Zr(NMe2)4 adsorbed on Si(100)-(2×1), with one OH and one H on each dimer, and every OH on the same side of the row, non-dissociative adsorption, θ = 0.85 nm⁻² by HSE06-D3//r2SCAN+rVV10 (remark: not checked against measurements; at best metastable, as a reacted form is lower in r2SCAN+rVV10) => binding energy to the surface (negative if bound) -1.32 eV